Simulation summary

Zn$_{5}$Ag$_{4}$ (I4/mmm) by DFT (r2SCAN) => electron-phonon coupling strength 0.40, percentage of the electron-phonon coupling constant λ from the three lowest branches 29 %, critical temperature for superconductivity 0.19 K, T$_{c}$ (anisotropic) 0.22 K, McMillan T$_{c}$ 0.23 K, Allen-Dynes superconducting critical temperature 0.23 K
Pt$_{2}$NiZnO$_{6}$ (Cmmm) by r²SCAN+U => hole Fröhlich coupling constant 0.975, polaron binding energy for holes 34 meV, h⁺ polaron eff. mass 1.4 m0, ⟨ħω_LO⟩ 35 meV